DFT results

According to ωB97M-V/C-PCM//B3LYP-D4, the aqueous cleavage of the Si-N bond of SiF3-NHSi(CH3)3 (a cluster model of SiCN) by H3PO4 (3 further explicit waters, etchant at 1 mol/L, associative path) (remark: this method missed its lab check; no saddle was found, so a constrained structure stands in for it) has a G_rel of the 5th TS (Si-N bond scission, T = 25 °C, referenced to separated reactants) of 36.7 kJ/mol.